Q: What does HSE06 give for chlorine substituting for oxygen in amorphous InGaZnO4 with a low density of 5.53 g/cm³ (per-site values, averaged) (remark: a learned potential made the glass; not checked against measurements; a lower hop is often missed; one hop doesn't show how mobile it is; the sites that gave a value needn't be typical)?
A: The lowest single-hop barrier (charge +1, Cl moves to another place) is 0.96 eV.